DFT results

Q: What does DFT (LDA) give for rocksalt LaAs (#225) (remark: doubtful)?
A: The density of states within about 0.2 eV of the Fermi level is 0.119 states/eV per atom.

Q: What does DFT-PBE give for B₅N₄P (#160) (ε_biax = -1.5% in the (0001) plane)?
A: The lattice constant a is 2.641 Å, the lattice constant c is 34.01 Å, the density is 3.421 g/cm³, the mean distance to the nearest neighbour is 1.595 Å, the shortest distance from N to its first shell of neighbours is 1.543 Å and the longest distance from N to its first shell of neighbours is 1.610 Å.

Task: estimate the DFT-PBEsol result for GeSi3O8 (C2) (-2.4% uniaxial strain along [100]).
Answer: volume 14.2 Å³ per atom

Task: estimate the DFT-HSE06 result for ScAlO₃ (#161).
Answer: calculated smallest direct gap 6.867 eV

Task: estimate the DFT-r2SCAN result for CuIn₂SnO₆ (#187) (ε_biax = -0.5% in the (0001) plane).
Answer: volume 12.5 Å³ per atom

Task: estimate the DFT-PBE result for ordered In₀.₅Al₁.₅O₃ (#148).
Answer: mean electron effective mass 0.38 electron masses

Q: What does PET-OMAD-S (machine-learned potential) give for TaWGe (#156)?
A: The bulk modulus is 164 GPa.

Q: What does DFT-PBE give for ZrGeSi₄N₈ (#216)?
A: The calculated band gap is 2.69 eV.

Task: estimate the PET-MAD-S 1.6 (machine-learned potential) result for Ca₃PF₃ (#221).
Answer: longitudinal speed of sound in a polycrystal 6.356 km/s, transverse speed of sound in a polycrystal 3.916 km/s and elastic Debye temperature 466.2 K

Task: estimate the CHGNet 0.3.0 (machine-learned potential) result for Na₂TlScBr₆ (#225) (under 8 GPa pressure).
Answer: volume 29.1 Å³ per atom

Task: estimate the SevenNet-l3i5 (machine-learned potential) result for ordered Sn₀.₂Ge₀.₈ (#119).
Answer: formation energy 0.02 eV per atom

Q: What does DFT-PBE give for an isolated sheet of SnBiSbTe₄ (in-plane ε_xx = ε_yy = +1%)?
A: The electron affinity is 4.43 eV.

Task: estimate the DFT-r2SCAN result for KNaMn₂O₃ (#19).
Answer: net magnetic moment 0.00 μB per atom

Task: estimate the DFT-PBEsol result for TaAlCo₄ (#216).
Answer: density 10.47 g/cm³, mean distance to the nearest neighbour 2.436 Å, lattice constant a 6.552 Å and mean distance from the Al site to its 16 nearest neighbours 2.745 Å

Task: estimate the vdW-DF-cx result for PtNi3SiGe3 (Pm) (remark: doubtful: it includes the strain energy of another functional's geometry).
Answer: formation energy -0.37 eV per atom

Task: estimate the DFT-PBE result for an isolated sheet of MoSeTe (in-plane ε_xx = ε_yy = +0.5%) (remark: doubtful).
Answer: ionization potential 5.52 eV